First-principles data

GGA-PBE predicts that rutile-type magnesium fluoride (-1% equibiaxial strain in (001)) has a strain perpendicular to the (001) plane of 0.637 %.
GGA-PBE predicts that ZnIr2B2 [I4/mmm, tetragonal] (-3.6% equibiaxial strain in (001)) has a strain perpendicular to the (001) plane of 5.111 %.
GGA-PBEsol gives K2NiF4 [I4/mmm] (+2.4% biaxial strain in the (001) plane) a strain perpendicular to the (001) plane of -1.423 %.
GGA-PBEsol gives Ti2PbSrO6 [I-42m, tetragonal] (+1% equibiaxial strain in (001)) a strain perpendicular to the (001) plane of -0.757 %.